| Crystal | Space group | System | Functional | Remark | Result |
|---|---|---|---|---|---|
| BeH2O2 | P2_12_12_1, orthorhombic | point defect Au_Be, 1 in 8 | MACE-MPA-0 (machine-learned potential) | - | substitution energy 7.5 eV |
| Ca4AlSn3 | I4/mcm | (101) surface, 5.3 Å film | PBEsol | - | surface energy per unit area 0.8 J/m2 |
| RbCaBrI2 | P21/m | (010) surface, 9.2 Å film | HISS | - | computed E_g 5.0 eV |
| Cd7MgO8 | P3m1, trigonal | point defect Zn_Cd (site 2 of 3), 1 in 21 | HSE06 | doubtful: it includes the strain energy of another functional's geometry | substitution energy -0.8 eV |
| YAuSi | P-62m | (10-10) surface, 12.0 Å film | r2SCAN | - | avg. NN distance r_NN 2.700 Å; height difference between the highest and lowest nuclei in the film 10.96 Å; shortest interatomic distance 2.577 Å |
| Cu4AuHf | F-43m, cubic | - | r²SCAN+SOC | - | mean density of states in a window of roughly ±0.4 eV centred on E_F 0.415 states/eV per atom |
| NaHgPbSb | F-43m | Bi substituting for Pb, 6.25% Bi | r²SCAN+rVV10 | - | computed HOMO-LUMO energy gap ΔE_HL 0.000 eV |
| AlTi4AsN2 | P-6m2, hexagonal | - | PBEsol | - | mean density of states in a window of roughly ±0.4 eV centred on E_F 0.456 states/eV per atom |
| Cr | Pm-3n, cubic | (111) slab, 6.8 Å film | r2SCAN | doubtful | avg. NN distance r_NN 2.284 Å; shortest interatomic distance 2.234 Å |
| InBPAs | Pmm2, orthorhombic | point defect P_B (q = 0), 32-atom cell | LDA | - | mean density of states in a window of roughly ±0.4 eV centred on E_F 0.173 states/eV per atom |
| MnSc2Mg2S6 | C2/m, monoclinic | (110) slab, 15.7 Å film | PBEsol | - | net magnetization 0.5 μB per atom |
| Co7Ti4Ge3Si3 | R3m, rhombohedral | point defect Cu_Co (12-fold site), 1 in 14 | r²SCAN+rVV10 | - | mean density of states in a window of roughly ±0.4 eV centred on E_F 0.678 states/eV per atom |